gas-phase EI fragmentation pathway SF4Cl + e⁻ → SF3Cl + F⁺ + 2e⁻
functional: B2GP-PLYP-D3(BJ)//ωB97X-D3(BJ)
remark: not checked against measurements
thermodynamic threshold (T = 0 K): 19.18 eV

gas-phase dissociative electron attachment e⁻ + NbCl4(SMe) → NbCl3(SMe)⁻ + Cl
functional: PBE0-D3(BJ)//ωB97X-D3(BJ)
remark: not checked against measurements
thermodynamic threshold (T = 0 K): 0.82 eV

gas-phase DEA reaction RuBr(CO)2 + e⁻ → Ru(CO)2 + Br⁻
functional: r2SCAN-D4//ωB97X-D3(BJ)
remark: not checked against measurements
thermodynamic threshold (T = 0 K): 0.27 eV

dissociative attachment of a free electron to an isolated SeS molecule producing Se and S⁻
functional: r2SCAN-D4//ωB97X-D3(BJ)
remark: not checked against measurements
thermodynamic threshold (T = 0 K): 2.01 eV

gas-phase DEA reaction SnClI3 + e⁻ → SnClI2 + I⁻
functional: ωB97M-V//ωB97X-D3(BJ)
remark: not checked against measurements
thermodynamic threshold (T = 0 K): -0.69 eV

reaction RuO3(g) + e⁻ → RuO2⁺(g) + O⁻(g) + e⁻
functional: r2SCAN-D4//ωB97X-D3(BJ)
remark: not checked against measurements
thermodynamic threshold (T = 0 K): 13.09 eV

gas-phase dissociative electron attachment e⁻ + AlF3(SMe2) → AlF2(SMe2) + F⁻
functional: ωB97M-V//ωB97X-D3(BJ)
remark: not checked against measurements
thermodynamic threshold (T = 0 K): 3.74 eV

reaction Mo(PF3)3(g) + e⁻ → Mo(PF3)2⁺(g) + PF3⁻(g) + e⁻
functional: PBE0-D3(BJ)//ωB97X-D3(BJ)
remark: not checked against measurements; a ground state's spin is unsure
thermodynamic threshold (T = 0 K): 9.67 eV